Simulation summary

Crystal; Space group; Method; Result
Cu₈AuAl₂; C2/m; DFT-r2SCAN; ρλ product along the least favorable axis 10.6 ×10⁻¹⁶ Ω m²
Ti₄Mn₃Pt; Pmmm; DFT-r2SCAN; average imaginary part of the interband relative permittivity (800–2500 nm) 37